Computed values

| Crystal | Space group | Case | Theory | Cubic forces at classical thermal displacements percent of harmonic | Four phonon percent of heat carrying phonons scattering | Tunnelling percent of conductivity |
|---|---|---|---|---|---|---|
| monoclinic NiPtS₄ | P2/m | temperature: 300 K | r2SCAN+rVV10 | 14 | 5 | 0.00 |
| In3GaN4 | Cm | at 600 K | r²SCAN | 24 | 13 | 1 |